Computed values

crystal	symmetry	system	method	calculated band gap [eV]
trigonal KNaPH	P3m1	uniaxial strain ∥ [11-20]: +3%, transverse dimensions constant	HSEsol	1.62
tetragonal MgPt₅P	P4/mmm	-	DFT-HSE06	0.00